PBEsol with ACBN0's U's run on calcite-type InBO3 (R-3c) finished: mean ACBN0 U_p of the most electronegative anion = 8.3 eV
PBEsol with ACBN0's U's run on ilmenite-type ZnGeO3 (R-3) finished: mean ACBN0 U_p of the most electronegative anion = 5.6 eV